Computed values

Ag<sub>3</sub>AsSe<sub>3</sub> (11-20) (space group R3c); PET-MAD; adsorption energy of intact H<sub>2</sub>S from a machine-learned potential, with geometries optimized by the same potential -0.73 eV